Relaxed structures from a DFT study of Sb on Au's site at the 1/2⟨110⟩ 60° dislocation in Au (Fm-3m)

They can include metastable forms and reference structures, such as a clean host or a free molecule. Learned potentials proposed many of the starting structures, and made any amorphous part.

The defect in the dipole's cell (Au629Sb), relaxed in PBEsol with the first 417 atoms held:
630
Lattice="43.9403 0 -0.7218 1.2405 28.2963 0.7132 0 0 8.6613" pbc="T T T"
Au 25.762 1.048 -0.359
Au 20.598 1.246 -0.286
Au 27.482 3.318 -0.309
Au 22.343 3.484 -0.265
Au 42.462 10.467 -0.264
Au 29.203 5.614 -0.243
Au 34.266 5.583 -0.192
Au 24.117 5.735 -0.234
Au 30.933 7.942 -0.177
Au 25.957 8.037 -0.189
Au 40.888 8.031 -0.162
Au 37.557 10.347 -0.157
Au 35.922 7.942 -0.146
Au 32.637 10.303 -0.128
Au 27.719 10.375 -0.126
Au 29.42 12.727 -0.066
Au 24.541 12.894 -0.036
Au 31.095 15.093 -0.016
Au 26.217 15.231 0.034
Au 21.354 15.452 0.074
Au 27.898 17.572 0.098
Au 23.052 17.79 0.144
Au 24.841 20.127 0.2
Au 19.93 20.302 0.224
Au 26.924 22.434 0.218
Au 28.719 24.678 0.228
Au 3.418 10.666 0.269
Au 21.758 22.606 0.272
Au 23.527 24.86 0.304
Au 25.272 27.098 0.326
Au 1.867 8.208 0.388
Au 20.11 27.293 0.397
Au 0.494 5.775 0.713
Au 4.097 3.591 0.917
Au 28.332 0.979 1.065
Au 23.183 1.144 1.118
Au 7.662 1.351 1.085
Au 30.035 3.273 1.136
Au 18.012 1.334 1.193
Au 12.848 1.4 1.218
Au 24.919 3.391 1.15
Au 19.751 3.582 1.217
Au 31.735 5.588 1.218
Au 26.666 5.664 1.198
Au 21.545 5.822 1.233
Au 5.761 5.899 1.224
Au 43.357 8.107 1.224
Au 40.011 10.398 1.245
Au 9.334 3.659 1.262
Au 14.542 3.7 1.284
Au 36.798 5.597 1.295
Au 16.305 5.97 1.303
Au 33.429 7.931 1.283
Au 28.44 7.978 1.257
Au 38.409 7.977 1.301
Au 23.492 8.119 1.263
Au 18.646 8.322 1.307
Au 30.175 10.324 1.317
Au 35.1 10.313 1.308
Au 25.274 10.454 1.323
Au 41.872 5.698 1.374
Au 11.007 5.981 1.366
Au 9.122 8.33 1.445
Au 13.89 8.419 1.369
Au 20.42 10.669 1.357
Au 15.572 10.831 1.417
Au 31.869 12.694 1.362
Au 26.977 12.796 1.392
Au 22.11 13.006 1.426
Au 10.721 10.801 1.496
Au 12.356 13.234 1.533
Au 17.24 13.196 1.471
Au 28.654 15.142 1.455
Au 23.786 15.341 1.499
Au 18.917 15.545 1.533
Au 5.866 10.718 1.619
Au 7.485 13.149 1.627
Au 9.132 15.587 1.625
Au 14.023 15.634 1.564
Au 25.477 17.678 1.568
Au 20.619 17.889 1.6
Au 10.79 18.008 1.618
Au 15.715 18.008 1.606
Au 27.253 20.022 1.619
Au 12.456 20.394 1.639
Au 9.081 22.722 1.625
Au 7.237 27.334 1.633
Au 4.296 8.295 1.67
Au 22.399 20.224 1.661
Au 17.445 20.357 1.665
Au 24.326 22.521 1.693
Au 14.144 22.739 1.703
Au 19.211 22.674 1.725
Au 26.117 24.762 1.71
Au 10.732 25.063 1.705
Au 27.858 27.006 1.732
Au 0.971 10.565 1.813
Au 20.953 24.951 1.775
Au 15.841 25.058 1.786
Au 22.688 27.201 1.808
Au 12.407 27.382 1.825
Au 17.54 27.356 1.858
Au 3.093 5.848 2.314
Au 5.052 1.319 2.366
Au 25.762 1.048 2.528
Au 20.598 1.246 2.601
Au 10.262 1.38 2.627
Au 27.482 3.318 2.578
Au 22.343 3.484 2.622
Au 6.723 3.623 2.591
Au 29.203 5.614 2.644
Au 42.462 10.467 2.623
Au 15.429 1.388 2.66
Au 11.938 3.695 2.737
Au 17.148 3.66 2.698
Au 34.266 5.583 2.695
Au 24.117 5.735 2.653
Au 18.942 5.908 2.709
Au 30.933 7.942 2.711
Au 35.922 7.942 2.741
Au 25.957 8.037 2.698
Au 40.888 8.031 2.725
Au 21.054 8.219 2.725
Au 37.557 10.347 2.73
Au 8.383 5.939 2.796
Au 13.651 5.997 2.784
Au 11.514 8.386 2.846
Au 16.263 8.397 2.781
Au 32.637 10.303 2.759
Au 27.719 10.375 2.761
Au 22.843 10.556 2.78
Au 17.998 10.77 2.828
Au 29.42 12.727 2.821
Au 13.146 10.839 2.897
Au 24.541 12.894 2.851
Au 19.678 13.114 2.891
Au 14.798 13.238 2.943
Au 31.095 15.093 2.871
Au 26.217 15.231 2.922
Au 6.713 8.3 2.967
Au 8.297 10.752 2.992
Au 9.92 13.196 3.019
Au 21.354 15.452 2.961
Au 11.576 15.624 3.033
Au 16.472 15.608 2.99
Au 27.898 17.572 2.985
Au 23.052 17.79 3.031
Au 18.173 17.963 3.049
Au 5.044 13.1 3.134
Au 6.69 15.538 3.118
Au 8.333 17.971 3.086
Au 13.252 18.023 3.052
Au 24.841 20.127 3.087
Au 19.93 20.302 3.111
Au 9.963 20.378 3.069
Au 14.952 20.387 3.098
Au 26.924 22.434 3.105
Au 11.613 22.74 3.112
Au 28.719 24.678 3.115
Au 8.168 25.039 3.072
Au 3.418 10.666 3.156
Au 21.758 22.606 3.159
Au 16.676 22.719 3.165
Au 23.527 24.86 3.191
Au 18.393 25.019 3.232
Au 13.289 25.069 3.204
Au 25.272 27.098 3.213
Au 9.827 27.364 3.191
Au 1.867 8.208 3.275
Au 20.11 27.293 3.284
Au 14.975 27.384 3.3
Au 0.494 5.775 3.6
Au 4.097 3.591 3.804
Au 28.332 0.979 3.952
Au 23.183 1.144 4.005
Au 7.662 1.351 3.972
Au 30.035 3.273 4.023
Au 24.919 3.391 4.037
Au 18.012 1.334 4.08
Au 12.848 1.4 4.105
Au 19.751 3.582 4.104
Au 9.334 3.659 4.149
Au 31.735 5.588 4.105
Au 26.666 5.664 4.085
Au 21.545 5.822 4.12
Au 5.761 5.899 4.111
Au 28.44 7.978 4.144
Au 43.357 8.107 4.111
Au 40.011 10.398 4.132
Au 14.542 3.7 4.171
Au 36.798 5.597 4.182
Au 16.305 5.97 4.191
Au 33.429 7.931 4.17
Au 38.409 7.977 4.188
Au 23.492 8.119 4.15
Au 18.646 8.322 4.194
Au 30.175 10.324 4.204
Au 35.1 10.313 4.195
Au 25.274 10.454 4.21
Au 20.42 10.669 4.245
Au 31.869 12.694 4.249
Au 41.872 5.698 4.261
Au 11.007 5.981 4.253
Au 9.122 8.33 4.332
Au 13.89 8.419 4.257
Au 15.572 10.831 4.304
Au 26.977 12.796 4.279
Au 22.11 13.006 4.313
Au 28.654 15.142 4.342
Au 10.721 10.801 4.383
Au 12.356 13.234 4.42
Au 17.24 13.196 4.358
Au 23.786 15.341 4.386
Au 18.917 15.545 4.42
Au 5.866 10.718 4.506
Au 7.485 13.149 4.514
Au 9.132 15.587 4.512
Au 14.023 15.634 4.451
Au 25.477 17.678 4.455
Au 20.619 17.889 4.487
Au 10.79 18.008 4.505
Au 15.715 18.008 4.493
Au 27.253 20.022 4.506
Au 22.399 20.224 4.548
Au 12.456 20.394 4.526
Au 9.081 22.722 4.512
Au 7.237 27.334 4.52
Au 4.296 8.295 4.557
Au 17.445 20.357 4.552
Au 24.326 22.521 4.58
Au 14.144 22.739 4.59
Au 19.211 22.674 4.612
Au 26.117 24.762 4.597
Au 10.732 25.063 4.592
Au 27.858 27.006 4.62
Au 0.971 10.565 4.7
Au 20.953 24.951 4.662
Au 15.841 25.058 4.673
Au 22.688 27.201 4.695
Au 12.407 27.382 4.712
Au 17.54 27.356 4.746
Au 3.093 5.848 5.201
Au 5.052 1.319 5.253
Au 25.762 1.048 5.415
Au 20.598 1.246 5.488
Au 10.262 1.38 5.514
Au 15.429 1.388 5.547
Au 27.482 3.318 5.465
Au 22.343 3.484 5.51
Au 6.723 3.623 5.478
Au 29.203 5.614 5.531
Au 24.117 5.735 5.54
Au 42.462 10.467 5.51
Au 11.938 3.695 5.624
Au 17.148 3.66 5.586
Au 34.266 5.583 5.582
Au 18.942 5.908 5.596
Au 30.933 7.942 5.598
Au 35.922 7.942 5.628
Au 25.957 8.037 5.586
Au 40.888 8.031 5.612
Au 21.054 8.219 5.612
Au 32.637 10.303 5.647
Au 37.557 10.347 5.617
Au 27.719 10.375 5.648
Au 8.383 5.94 5.683
Au 13.651 5.997 5.671
Au 11.514 8.386 5.733
Au 16.263 8.397 5.668
Au 22.843 10.556 5.667
Au 17.998 10.77 5.715
Au 29.42 12.727 5.709
Au 24.541 12.894 5.738
Au 13.145 10.839 5.784
Au 19.678 13.114 5.778
Au 14.798 13.238 5.83
Au 31.095 15.093 5.758
Au 26.217 15.231 5.809
Au 21.354 15.452 5.848
Au 6.713 8.3 5.855
Au 8.297 10.752 5.879
Au 9.92 13.196 5.906
Au 11.576 15.624 5.92
Au 16.472 15.608 5.877
Au 27.898 17.572 5.872
Au 23.052 17.79 5.918
Au 13.252 18.023 5.939
Au 18.173 17.963 5.936
Au 3.418 10.666 6.043
Au 5.044 13.1 6.021
Au 6.69 15.538 6.005
Au 8.333 17.971 5.973
Au 24.841 20.127 5.974
Au 19.93 20.302 5.998
Au 9.963 20.378 5.956
Au 14.952 20.387 5.985
Au 26.924 22.434 5.992
Au 21.758 22.606 6.046
Au 11.613 22.74 5.999
Au 28.719 24.678 6.002
Au 8.168 25.039 5.959
Au 16.676 22.719 6.052
Au 23.527 24.86 6.078
Au 18.393 25.019 6.119
Au 13.289 25.069 6.091
Au 25.272 27.098 6.1
Au 9.827 27.364 6.078
Au 1.867 8.208 6.162
Au 20.11 27.293 6.171
Au 14.975 27.384 6.187
Au 0.494 5.775 6.487
Au 4.097 3.591 6.692
Au 28.332 0.979 6.839
Au 23.183 1.144 6.893
Au 7.662 1.351 6.859
Au 30.035 3.273 6.91
Au 24.919 3.391 6.925
Au 18.012 1.334 6.968
Au 12.848 1.4 6.992
Au 19.751 3.582 6.991
Au 9.334 3.659 7.037
Au 31.735 5.588 6.992
Au 26.666 5.664 6.973
Au 21.545 5.822 7.007
Au 5.761 5.899 6.998
Au 28.44 7.978 7.031
Au 23.492 8.119 7.038
Au 43.357 8.107 6.999
Au 40.011 10.398 7.019
Au 14.542 3.7 7.058
Au 36.798 5.597 7.069
Au 41.872 5.698 7.149
Au 11.007 5.981 7.14
Au 16.305 5.97 7.078
Au 33.429 7.931 7.057
Au 38.409 7.977 7.075
Au 18.646 8.322 7.081
Au 13.89 8.419 7.144
Au 30.175 10.324 7.091
Au 35.1 10.313 7.083
Au 25.274 10.454 7.098
Au 20.42 10.669 7.131
Au 31.869 12.694 7.136
Au 9.122 8.33 7.219
Au 15.572 10.831 7.191
Au 26.977 12.796 7.167
Au 22.11 13.006 7.2
Au 17.24 13.196 7.245
Au 28.654 15.142 7.23
Au 10.721 10.801 7.27
Au 12.356 13.234 7.307
Au 23.786 15.341 7.274
Au 18.917 15.545 7.307
Au 14.023 15.634 7.338
Au 25.477 17.678 7.343
Au 4.296 8.295 7.444
Au 5.866 10.718 7.393
Au 7.485 13.149 7.402
Au 9.132 15.587 7.399
Au 20.619 17.889 7.374
Au 10.79 18.008 7.392
Au 15.715 18.008 7.38
Au 27.253 20.022 7.394
Au 22.399 20.224 7.435
Au 12.456 20.394 7.413
Au 17.445 20.357 7.439
Au 9.081 22.722 7.399
Au 7.237 27.334 7.407
Au 24.326 22.521 7.468
Au 14.144 22.739 7.477
Au 19.211 22.674 7.499
Au 26.117 24.762 7.485
Au 20.953 24.951 7.549
Au 10.732 25.063 7.479
Au 27.858 27.006 7.507
Au 0.971 10.565 7.586
Au 15.841 25.058 7.56
Au 22.688 27.201 7.582
Au 12.407 27.382 7.599
Au 17.54 27.356 7.633
Au 5.052 1.319 8.14
Au 3.093 5.848 8.088
Au 10.262 1.38 8.401
Au 15.429 1.388 8.434
Au 6.723 3.623 8.365
Au 11.938 3.695 8.511
Au 17.148 3.66 8.472
Au 18.942 5.908 8.483
Au 21.054 8.219 8.499
Au 8.383 5.939 8.569
Au 13.651 5.997 8.558
Au 11.514 8.386 8.62
Au 16.263 8.397 8.555
Au 22.843 10.556 8.554
Au 17.998 10.77 8.602
Au 6.713 8.3 8.741
Au 13.146 10.839 8.671
Au 19.678 13.114 8.665
Au 14.798 13.238 8.717
Au 8.297 10.752 8.766
Au 9.92 13.196 8.793
Au 11.576 15.624 8.807
Au 16.472 15.608 8.764
Au 13.252 18.023 8.826
Au 18.173 17.963 8.823
Au 9.963 20.378 8.843
Au 8.168 25.039 8.846
Au 5.044 13.1 8.908
Au 6.69 15.538 8.892
Au 8.333 17.971 8.86
Au 14.952 20.387 8.872
Au 11.613 22.74 8.886
Au 16.676 22.719 8.939
Au 18.393 25.019 9.006
Au 13.289 25.069 8.977
Au 9.827 27.364 8.965
Au 14.975 27.384 9.074
Au 30.897 0.949 -0.382
Au 36.044 0.968 -0.284
Au 32.586 3.261 -0.287
Au 44.095 12.921 -0.325
Au 39.203 12.775 -0.187
Au 40.849 15.205 -0.207
Au 42.477 17.63 -0.229
Au 37.714 3.275 -0.14
Au 39.331 5.635 -0.104
Au 34.316 12.694 -0.105
Au 35.974 15.115 -0.092
Au 37.595 17.558 -0.072
Au 41.219 1.043 -0.04
Au 42.839 3.412 -0.019
Au 32.747 17.479 0.026
Au 39.17 20.019 -0.047
Au 29.639 19.936 0.142
Au 34.385 19.92 0.071
Au 32.178 22.33 0.141
Au 37.392 22.374 0.115
Au 33.912 24.635 0.179
Au 39.115 24.717 0.291
Au 30.439 26.949 0.264
Au 35.6 26.951 0.275
Au 40.831 26.974 0.613
Au 2.456 1.246 0.811
Au 42.877 22.45 0.793
Au 44.425 24.82 0.759
Au 33.464 0.953 1.084
Au 35.147 3.265 1.212
Au 41.649 12.834 1.194
Au 43.298 15.279 1.163
Au 38.643 0.968 1.319
Au 36.761 12.729 1.304
Au 38.41 15.164 1.3
Au 40.027 17.595 1.3
Au 41.59 20.004 1.261
Au 40.271 3.328 1.372
Au 33.536 15.083 1.393
Au 35.171 17.504 1.425
Au 43.796 1.139 1.46
Au 30.321 17.501 1.509
Au 36.766 19.968 1.471
Au 2.076 27.183 1.489
Au 32.011 19.902 1.552
Au 7.48 20.336 1.629
Au 34.792 22.335 1.559
Au 29.544 22.361 1.622
Au 40.075 22.422 1.604
Au 4.034 22.614 1.574
Au 31.314 24.635 1.64
Au 36.499 24.667 1.637
Au 5.612 24.987 1.569
Au 4.245 15.475 1.734
Au 5.879 17.914 1.685
Au 2.538 20.203 1.714
Au 33.017 26.934 1.697
Au 2.599 13.027 1.762
Au 0.981 17.751 1.837
Au 38.186 26.991 1.81
Au 41.778 24.679 2.115
Au 1.483 3.502 2.223
Au 43.407 27.059 2.153
Au 30.897 0.949 2.505
Au 44.019 20.113 2.54
Au 36.041 0.972 2.607
Au 32.587 3.26 2.6
Au 44.095 12.92 2.562
Au 37.715 3.274 2.748
Au 39.203 12.777 2.7
Au 40.851 15.209 2.678
Au 42.477 17.64 2.654
Au 41.213 1.036 2.846
Au 39.331 5.635 2.783
Au 34.317 12.694 2.782
Au 35.974 15.115 2.795
Au 37.597 17.558 2.815
Au 39.171 20.022 2.833
Au 42.836 3.409 2.868
Au 32.747 17.479 2.913
Au 29.639 19.936 3.031
Au 34.382 19.918 2.958
Au 32.173 22.329 3.03
Au 37.421 22.376 2.981
Au 1.49 22.537 2.998
Au 6.56 22.676 3.037
Au 3.048 24.909 2.967
Au 4.654 27.272 2.991
Au 5.005 20.276 3.097
Au 33.905 24.635 3.066
Au 1.801 15.389 3.25
Au 3.429 17.842 3.193
Au 39.094 24.715 3.154
Au 30.438 26.949 3.151
Au 35.592 26.955 3.162
Au 40.818 26.964 3.501
Au 44.398 24.809 3.641
Au 2.451 1.243 3.696
Au 42.84 22.45 3.662
Au 33.464 0.95 3.974
Au 43.298 15.276 4.046
Au 35.146 3.264 4.101
Au 41.649 12.834 4.081
Au 41.583 20.013 4.144
Au 38.642 0.963 4.207
Au 36.761 12.728 4.191
Au 38.409 15.163 4.187
Au 40.028 17.587 4.184
Au 43.795 1.14 4.346
Au 40.27 3.326 4.258
Au 33.536 15.084 4.28
Au 35.172 17.507 4.311
Au 30.321 17.501 4.396
Au 32.012 19.902 4.44
Au 36.766 19.974 4.352
Au 34.797 22.336 4.437
Au 40.043 22.416 4.429
Au 2.061 27.175 4.373
Au 7.48 20.336 4.516
Au 29.543 22.361 4.51
Au 4.034 22.613 4.456
Au 31.314 24.635 4.528
Au 36.488 24.668 4.515
Au 5.612 24.987 4.454
Au 2.599 13.026 4.65
Au 4.245 15.475 4.623
Au 5.879 17.914 4.573
Au 2.538 20.2 4.596
Au 33.015 26.933 4.586
Au 0.981 17.748 4.72
Au 38.183 26.984 4.693
Au 41.785 24.683 4.994
Au 43.406 27.063 5.039
Au 1.483 3.503 5.109
Au 30.896 0.949 5.392
Au 44.031 20.1 5.416
Au 36.044 0.963 5.495
Au 32.586 3.26 5.487
Au 44.095 12.92 5.45
Au 42.479 17.625 5.531
Au 37.714 3.273 5.635
Au 39.203 12.775 5.586
Au 40.849 15.205 5.567
Au 41.211 1.038 5.733
Au 39.331 5.635 5.67
Au 34.316 12.694 5.669
Au 35.971 15.113 5.683
Au 37.592 17.551 5.703
Au 39.173 19.992 5.705
Au 42.835 3.41 5.754
Au 32.748 17.48 5.8
Au 34.386 19.921 5.846
Au 3.056 24.913 5.849
Au 29.639 19.936 5.917
Au 32.178 22.33 5.916
Au 37.401 22.369 5.859
Au 1.506 22.537 5.873
Au 6.557 22.676 5.924
Au 4.658 27.274 5.876
Au 5.004 20.277 5.984
Au 33.909 24.634 5.954
Au 39.088 24.694 6.023
Au 30.438 26.949 6.038
Au 1.8 15.39 6.137
Au 3.426 17.844 6.081
Au 35.597 26.948 6.054
Au 40.821 26.954 6.389
Au 42.923 22.447 6.54
Au 44.437 24.828 6.521
Au 2.459 1.248 6.582
Au 33.464 0.951 6.859
Au 43.297 15.279 6.937
Au 35.146 3.265 6.986
Au 41.649 12.833 6.968
Au 41.614 19.965 7.016
Au 38.644 0.967 7.091
Au 40.271 3.328 7.146
Au 36.761 12.729 7.078
Au 38.409 15.161 7.075
Au 40.024 17.582 7.075
Au 43.809 1.153 7.233
Au 33.536 15.085 7.167
Au 35.172 17.509 7.2
Au 36.774 19.978 7.24
Au 30.322 17.502 7.282
Au 32.013 19.902 7.326
Au 34.798 22.337 7.327
Au 4.032 22.615 7.346
Au 5.615 24.987 7.342
Au 2.081 27.188 7.258
Au 7.48 20.336 7.403
Au 29.545 22.362 7.397
Sb 40.164 22.442 7.36
Au 31.316 24.635 7.415
Au 36.509 24.659 7.41
Au 2.599 13.027 7.537
Au 4.245 15.475 7.509
Au 5.878 17.914 7.46
Au 2.536 20.203 7.486
Au 33.018 26.933 7.472
Au 0.978 17.75 7.611
Au 38.197 26.973 7.582
Au 41.866 24.722 7.901
Au 43.441 27.09 7.924
Au 1.488 3.507 7.996
Au 44.027 20.111 8.318
Au 3.059 24.916 8.74
Au 1.506 22.541 8.774
Au 6.557 22.676 8.811
Au 4.661 27.275 8.765
Au 5.004 20.278 8.871
Au 1.8 15.39 9.024
Au 3.426 17.845 8.968
